Simulation summary

## an O vacancy with added 2 H near the interface of amorphous Al2O3 on amorphous InGaZnO4, 6.4 Å into the amorphous InGaZnO4 from interface 1
TASK results
remark: one site in one model; shallow levels aren't counted; the passivant doesn't stay bonded at the defect; includes a wider rearrangement of the stack; its depth differs with its charge
stable charge with the Fermi level at the VBM of amorphous InGaZnO4: 4 e
stable charge with the Fermi level at the CBM of amorphous InGaZnO4: 2 e

## oxygen-vacancy–hydrogen complex near the amorphous SiO2/amorphous InGaZnO4 interface (model no. 2), 0.4 Å deep in a-SiO2, measured from interface 1
TASK results
remark: one site in one model; shallow levels aren't counted; the passivant doesn't stay bonded at the defect; includes a wider rearrangement of the stack; its depth differs with its charge
stable charge with the Fermi level at the VBM of amorphous InGaZnO4: 3 e
stable charge with the Fermi level at the CBM of amorphous InGaZnO4: 1 e